substitutional germanium (Ge_Hf) near the interface in an amorphous HfO2-on-SiO2 stack, both layers amorphous, 0.1 Å deep in the a-HfO2 layer measured from interface 2, bonded to 7 O by r2SCAN meta-GGA (remark: one site in one model; one charge is only metastable; the glass itself may hold the carrier; not converged with the cell's size; the same calculation in HSE06 missed its lab check) => thermodynamic transition level ε(+1/0) relative to the valence band maximum of amorphous HfO2 -0.75 eV